At the DFT (r2SCAN) level, the (011) surface of Y3Cu4Si4 (space group Immm) shows a surface energy of 1.6 J/m2.
According to DFT (r2SCAN), tetragonal V₃WRe₄OsAl(116) surface (space group I4/mmm, No. 139) has a work function of 4.4 eV.
At the r2SCAN+rVV10 level, monoclinic cesium gold gallium sulfide (CsAuGa₂S₄) (space group P2/m, No. 10) shows a shear modulus of 7 GPa and a Young's modulus of 18 GPa.
According to r2SCAN+rVV10, the (112̄1) surface of hexagonal holmium erbium tantalum boride (HoErTaB₆) (space group P6̄m2, No. 187) has a surface energy of 2.7 J/m2.